Calculated properties

(110) facet of CsCl-type RuSi, Ru/Si-terminated, with adsorbed OH, periodic surface cell of 0.97 square nanometres by RPBE//rev-vdW-DF2 (remark: not checked against measurements; at best metastable in rev-vdW-DF2; lies above a mixture of thinner and denser layers in rev-vdW-DF2) → mean reaction energy per adsorbate for forming the adlayer from H₂O(g) and H₂(g), at 12.3 nm⁻² 0.16 eV
AlN (wurtzite), Nd content 25% of cation sites, zero stress, single Al₃₆Nd₁₂N₄₈ SQS, monodomain state by r2SCAN+rVV10 (remark: this method missed its lab check) → piezoelectric coefficient d33 8.1 pm/V, piezoelectric coefficient d31 -4.0 pm/V, piezoelectric coefficient d15 -7.5 pm/V, effective piezoelectric coefficient d33,f of a clamped film along c 5.01 pm/V
amorphous phase of In-Ga-Zn-O with 1:1:4 cation stoichiometry, O atom (bonded to 1 Ga and 3 Zn at 1.81 to 2.23 Å), pristine structure from quench run 1 by r2SCAN with semicore states (remark: such values missed their lab check; a learned potential made the glass) → ¹⁷O quadrupole coupling C_Q (eQV_zz/h) -2.28 MHz
gas-phase abstraction reaction of H atoms with RhCl(PF₃)₂ to give Rh(PF₃)₂ and HCl by ωB97X-D3(BJ) → R_Rh–Cl (reacting bond in reactant 1) 2.26 Å, BO_Mayer(Rh–Cl) of the reacting bond in reactant 1 0.86, Hirshfeld partial charge on the Rh atom of the first reactant 0.13 e
tantalum arsenide (TaAs) (I4₁md), free-standing [100] NW (diameter 1.24 nm), 24-atom Ta₁₂As₁₂ repeat unit by r²SCAN (remark: partly reconstructed from the ideal cut; magnetic here, unlike the bulk, perhaps spuriously) → mean relative bond-length change Δd/d_0 on relaxing the ideal bulk-truncated structure 3.1 %, maximum internuclear distance across the wire 12.9 Å
Ru₂Al₃ (I4/mmm), fluorine trapped by the aluminum vacancy, most stable of the nonequivalent Al vacancy sites, F with 4 Al and 1 Ru neighbors, including vacancy formation, F and Al chemical potentials set by F₂ gas and pure Al by r2SCAN+rVV10 on rescaled r2SCAN geometries (remark: not checked against measurements) → heat of solution without zero-point correction 1.21 eV, ZPE-corrected solution energy (ZPE from r2SCAN) 1.22 eV
MoOBr adsorbed on Si-terminated hexagonal MoSi2(10-11) by r2SCAN+rVV10//rev-vdW-DF2 (remark: the same calculation in rev-vdW-DF2 missed its lab check) → binding energy to the surface (negative if bound) -5.43 eV, ΔE_form (ref. Mo(s), HBr(g), H₂O(g), H₂(g)) -2.23 eV
a-InZnO (In:Zn = 5:1), O atom (bonded to 4 In; 3.15 Å from the defect) at an O vacancy (charge 0; the missing O was bonded to 4 In; nearest metals In at 2.1 Å, In at 2.2 Å, In at 2.6 Å, In at 2.7 Å and Zn at 3.3 Å) by r²SCAN (remark: such values missed their lab check; a learned potential made the glass; the structure isn't a minimum in HSE06) → ¹⁷O quadrupole coupling C_Q (eQV_zz/h) 2.54 MHz, quadrupole asymmetry parameter η 0.70
clean (110) surface of molybdenum, tricarbonyl(cycloheptatriene)molybdenum adsorbed on a full inhibitor layer of 3-hexyne (bound by hexyne → C6H9* + ½ H2; 3.3 per nm²), 1.54 nm² periodic slab model by transition-state theory on r2SCAN+rVV10 (remark: not checked against measurements; with estimated vibrations) → Arrhenius activation energy for molecular desorption (250 °C) 0.58 eV, lg(A/s⁻¹) for desorption of the undissociated molecule, T = 250 °C 17.9, log10[k_des,mol (s⁻¹)] at 150 °C 11.0, log10[k_des,mol (s⁻¹)] at 250 °C 12.3
nickel (Ni) (Fm-3m), Clᵢ migration, ferromagnetic, highest transition state on the 3D diffusion path, Cl with 4 Ni neighbors by RPBE → d_min(Cl-Ni) 1.99 Å, separation of the chlorine atom from the closest ideal Cl-neighboring nickel lattice site 1.45 Å, jump length λ of the chlorine atom 1.53 Å
zirconium nitride (ZrN) (Fm-3m), unsupported 0.92-nm-thick nanosheet with (100) faces, made, conduction along [011] at 300 K, 4 atomic planes thick by RPBE on rescaled r2SCAN geometries (remark: not checked against measurements) → ballistic Landauer conductance per width 12.4 G₀/nm, ballistic conductance per unit cross-sectional area 1.04 ×10¹⁵ S/m², ballistic conductance per unit area relative to bulk 0.938, σ/σ_bulk (same constant τ) 0.773
the reaction Al(CH3CH(CH2)CH3)F2* → Al(CH3CH(CH2)CH3)F* + F* on Al-terminated γ-TiAl(110) by harmonic transition-state theory on r2SCAN+rVV10//rev-vdW-DF2 (remark: the same calculation in rev-vdW-DF2 missed its lab check on barriers; the slab's lower magnetic state isn't used) → log₁₀ of the forward rate constant k_f (s⁻¹) at 200 °C 5.5, log₁₀ of the forward rate constant k_f (s⁻¹) at 300 °C 6.8, log₁₀ of the forward rate constant k_f (s⁻¹) at 400 °C 7.8, log10 of the reverse reaction rate per site in s⁻¹ at unit coverages and 300 °C 10.7, log10 of the probability of reaction per surface impingement from the gas at 300 °C 0.0
an extra Na atom in hydrogenated amorphous silicon carbide (SiC:H) with 42% H, Fermi level at mid-gap by HSE06 on r2SCAN geometries (remark: not checked against measurements; the glass is a bond-switching model) → energetically favored charge state 1 e
pristine rhodium (111) substrate, surface Rh atom (bonded to 9 Rh, and to O of the adsorbate; 0.1 Å above the adsorbate-free surface's top heavy atom) beside intact adsorbed EtOH, surface coverage 1.01 nm⁻² by r2SCAN ΔSCF on r2SCAN+rVV10 geometries → Rh 3d5/2 XPS peak position on a Fermi-referenced binding-energy scale calibrated with one measured line 307.02 eV, ΔBE(Rh 3d5/2) vs. the substrate peak -0.20 eV, Rh 3d5/2 BE shift from the substrate line (initial-state part only) -0.33 eV, final-state component of the Rh 3d5/2 CLS (referenced to the substrate line) 0.13 eV
germanium (Ge) (Fd-3m), glide on (111) with slip vector 1/6[11-2], glide set, 2% biaxial compressive strain in the slip plane by HSE06 on r2SCAN geometries (remark: not checked against measurements; the cell has little or no gap) → unstable stacking energy, atoms relaxed only perpendicular to the fault plane 1804 mJ/m², generalised stacking fault energy at complete slip, with relaxation restricted to the normal direction 45.2 mJ/m²
reaction of MoO₂Br₂ with HI to form MoO₂BrI and HBr in the gas phase by PBE0-D3(BJ)//ωB97X-D3(BJ) (remark: the same calculation in ωB97M-V missed its lab check on transition metals' reaction enthalpies) → reaction enthalpy ΔH_r (298 K) 2.2 kJ mol⁻¹
zinc blende Al₀.₆₇Sc₀.₃₃N doped with 2.08% La on the cation sites, zero external stress, random alloy modelled by one Al₃₁Sc₁₆LaN₄₈ SQS by HSE06 on r2SCAN+rVV10 geometries (remark: not checked against measurements) → VBM position with the wurtzite VBM as zero, anion-aligned 0.31 eV, ΔE_c relative to wurtzite (anion-aligned) -0.54 eV
amorphous In-Ga-Zn oxide (In:Ga:Zn = 1:3:6), O atom (bonded to 3 Zn; 3.27 Å from the defect) at an O vacancy (charge +2; the missing O was bonded to 1 Ga and 3 Zn; nearest metals Ga at 2.1 Å, Zn at 2.4 Å, Zn at 2.4 Å, Zn at 2.6 Å and Zn at 2.9 Å) by r²SCAN (remark: not checked against measurements; a learned potential made the glass; includes a lasting rearrangement of the glass; without the cell's charged background, about 0.2 eV higher per unit of positive charge; with the core hole its sign may differ) → O 1s BE shift (initial state only) vs. mean O BE of the defect-free film -0.01 eV, O 1s BE shift (initial state only, same atom, defective minus pristine) 0.48 eV
amorphous In-Ga-Zn oxide (In:Ga:Zn = 1:1:2), Ga atom (bonded to 5 O; 3.00 Å from the defect) at interstitial H (charge +1; as a hydroxyl; nearest metals Zn at 2.6 Å, In at 2.6 Å, In at 2.8 Å, Zn at 2.8 Å and Ga at 3.0 Å) by LAK on r2SCAN geometries (remark: such values missed their lab check; a learned potential made the glass) → C_Q(⁷¹Ga) -10.5 MHz
YNi₂Al₃ (P6/mmm), geometry optimized at the r²SCAN level by r²SCAN → Fermi velocity averaged over the Fermi surface 5.67 ×10⁵ m/s
the aqueous cleavage of the B-O bond of B(OH)2-OSi(OH)3 (a cluster model of borosilicate glass) by H3PO4, 2 further explicit waters, etchant at 1 mol/L, associative path by ωB97M-V/SMD//B3LYP-D4 (remark: this method missed its lab check) → contribution of the gas-phase electronic energy to Δ‡G at T = 25 °C -93.1 kJ mol⁻¹, implicit solvation contribution to the free energy barrier at 25 °C 79.2 kJ mol⁻¹, ZPE correction to the activation free energy at 25 °C 9.3 kJ mol⁻¹, thermal enthalpy correction to ΔG‡ (excluding ZPE) at 25 °C -3.7 kJ mol⁻¹, activation entropy term −TΔS‡ at 25 °C 62.5 kJ mol⁻¹
restructured clean β-Ga₂O₃(010) after a surface uptake of 0.7 HBr nm⁻², reaction HBr(g) → HBr(surface, split or whole), in-plane supercell area: 1.37 nm2 by r2SCAN+rVV10 (remark: not checked against measurements) → mean reaction energy between zero coverage and this coverage -2.57 eV
the gas-phase dissociative ionization e⁻ + MoBr2(CO)4 → MoBr2(CO)3 + CO⁺ + 2 e⁻ by PBE0-D3(BJ)//ωB97X-D3(BJ) (remark: not checked against measurements; a ground state's spin is unsure) → thermodynamic threshold (T = 0 K) 15.11 eV
isolated slab with 8 metal-atom layers built from bulk ferroelectric Pca21 Hf₀.₅Zr₀.₅O₂ in the (001) orientation, polar c axis, alternating Hf/Zr planes, 1 × (F⁻ added to the positive face, O → F on the negative face) per 26 Å² surface cell by r2SCAN+rVV10 (remark: not checked against measurements) → layer-averaged cation Bader charge (cation layer 7, numbered from the positive face of the polarisation) 2.67 e, layer-averaged cation Bader charge (cation layer 8, numbered from the positive face of the polarisation) 2.64 e
hydroxylated m-HfO₂(-111) with terminal and bridging OH coverages of 2.3 and 2.3 nm⁻², surface O atom (bonded to H and Hf, and to Ru of the adsorbate; accepting an H bond from O; 0.1 Å above the adsorbate-free surface's top heavy atom) beside intact adsorbed RuO4, surface coverage 0.76 nm⁻² by r2SCAN+rVV10 → O–H bond length 0.96 Å, O–Hf bond length 2.08 Å, O(surface)-Ru(adsorbate) bond distance 2.30 Å, accepted H-bond length (H···acceptor, O donor) 2.20 Å
2H-molybdenum disulfide, P_S-O_S, 2H polytype, at the measured lattice, charge -1, atom: O with 3 Mo at 2.06 Å, part of the defect by r²SCAN → ground-state Bader charge of O -1.04 e
reaction chain-C6* → CCCCC* + C* on Al/Ir-terminated IrAl(110), chain-C6: a chain of bare carbon atoms by r2SCAN+rVV10//rev-vdW-DF2 (remark: the same calculation in rev-vdW-DF2 missed its lab check) → activation barrier relative to the adsorbed reactant 2.04 eV
IGZO (InGaZnO₄) (P2/m), N_O center, no cation disorder, O site with first shell of 3 In + 1 Zn at mean distance 2.12 Å, net spin moment 0 μB in charge state +5 and 1 μB in charge state +4 by DD-r2SCAN (remark: it has rearranged away from the named sites; an unsure charge correction) → transition level (5+/4+) above E_v 0.61 eV, transition level (5+/4+) below E_c 3.48 eV
orthorhombic Hf0.5Zr0.5O2 between TiN(111) electrodes with 5.6 more O per nm², O atom (bonded to 3 Ti at 2.17 to 2.27 Å and 2 Zr at 2.18 to 2.43 Å; 3.3 Å from the defect's centre; 1.4 Å outside the electrode's outer plane that the polarization points away from) at Cl on O's site (1.6 Å into the orthorhombic Hf0.5Zr0.5O2 from the electrode's outer plane that the polarization points away from) in a stack by LAK ΔSCF on r2SCAN geometries (remark: atoms' shifts narrowly missed their lab check; one small model of the interface; the oxide has a head-to-head domain wall; the shift's zero is unsure by a few tenths of an eV) → core-level O 1s binding-energy shift (relative to the mean line 3 to 5.5 Å from the metal in the orthorhombic Hf0.5Zr0.5O2 without the defect) -0.16 eV
CaBe₂Ge₂ (P4/nmm), geometry optimized at the r²SCAN level by r2SCAN + SOC + Boltzmann transport with a constant mean free path (remark: not checked against measurements) → [ρ(B) − ρ(0)]/ρ(0) (orbital, B ⊥ J, mean of three axes, Bλ = 100 T nm) 1.8 %, [ρ(B) − ρ(0)]/ρ(0) (orbital, B ⊥ J, mean of three axes, Bλ = 1000 T nm) 76 %, orbital LMR at B × MFP = 100 T nm (mean of three axes) 0.65 %, orbital LMR at B × MFP = 1000 T nm (mean of three axes) 10 %
aqueous Si–Cl bond cleavage in SiH₃-Cl by H2O with the assistance of HF, 3 additional explicit water molecules, 1 M etchant, associative mechanism by DLPNO-CCSD(T)/CBS//B3LYP-D4 plus ωB97M-V/SMD solvation (remark: this method missed its lab check; the change with temperature is unreliable) → log10(k_Eyring/s⁻¹) per bond at 80 °C with 1 mol/L etchant 4.8
Si₂Cl₆ adsorbed on the clean Ta(110) surface, molecularly adsorbed at 0.81 per nm² by rev-vdW-DF2 (remark: the same calculation in r2SCAN+rVV10 missed its lab check; at best metastable, as a reacted form is lower in r2SCAN+rVV10) → ΔE_ads (negative means binding) -0.48 eV